DFT results

At the r2SCAN+rVV10 level, hexagonal CN<sub>4</sub>Si<sub>2</sub>Ta<sub>2</sub> (space group P-6m2) shows a volume per atom of 11.3 A^3/atom.
According to phonons alone in r2SCAN, at 300 K, C14 Laves phase BaMg<sub>2</sub> has an electron MFP at 300 K from r²SCAN of 4.7 nm.